Calculated properties

SrO4 (C2/c, No. 15), +1.2% shear strain between [100] and [010] by MACE-MPA-0 (machine-learned potential) (remark: doubtful: it relaxed to a cell whose proportions differ from the given one's by over 8%) → energy relative to the unstrained structure 0.059 meV per atom, σ_shear 0.115 GPa